amorphous InGaZnO4 with a low mass density of 4.75 g cm⁻³, O atom (bonded to 2 Ga and 1 Zn at 1.81 to 1.98 Å), no defects, quench #4; r2SCAN with semicore states (remark: such values missed their lab check; a learned potential made the glass); C_Q (e²qQ/h) of ¹⁷O: 4.27 MHz